Calculated properties

Q: What does DFT-r2SCAN give for chalcopyrite CdSnSb2 (remark: doubtful: it includes the strain energy of another functional's geometry)?
A: The enthalpy of formation is -0.1 eV atom⁻¹.

Task: estimate the DFT-PBEsol result for Cu3 Mn1 [Cmmm] (-1.5% [010] uniaxial strain) (remark: not the ground state).
Answer: mean atomic volume 12 Å^3/atom